DFT results

| compound | functional | remark | result |
|---|---|---|---|
| gas-phase reaction As(OtBu)3 + H2O → As(OH)(OtBu)2 + tBuOH | ωB97M-V//PBE0-D3(BJ) | not checked against measurements | reaction enthalpy at 298 K -0.7 kJ mol⁻¹; free energy change ΔG for the reaction at 298 K, 1 bar -14 kJ mol⁻¹; free energy change ΔG for the reaction at 500 K, 1 bar -24 kJ mol⁻¹; free energy change ΔG for the reaction at 700 K, 1 bar -35 kJ mol⁻¹ |
| gas-phase reaction ZnH(NEt2) → ZnH2 + EtN=CHMe | r²SCAN-D4//PBE0-D3(BJ) | not checked against measurements | reaction enthalpy at 298 K 103.4 kJ mol⁻¹ |